r2SCAN+rVV10 run on rhombohedral thorium ditelluride [R-3m, rhombohedral] finished: density = 6.65 g/cm³, energy above competing phases = 85 meV/atom, cohesive energy = 5.13 eV/atom
r²SCAN run on tetragonal UCo2Ga2 [I4/mmm, tetragonal] finished: formation energy = -0.21 eV/atom
vdW-DF3-opt2 run on rhombohedral LuHCl [R-3m, rhombohedral] finished: net magnetic moment = 0.00 μB/atom
LAK run on hexagonal Cs2NaP [P63/mmc, hexagonal] finished: volume = 39.4 Å³/atom